Computed values

Calculations on CsBiGeS4 [P21/c, #14] (on the r2SCAN+rVV10 structure) with G0W0 and the Bethe-Salpeter equation, for the lowest exciton, which may be dark or indirect (remark: estimated for the indirect exciton, with the direct one at 2.90 eV) yield a calculated optical gap of 2.75 eV. Experimentally, CsBiGeS4 (monoclinic) has a band gap of 2.28 eV.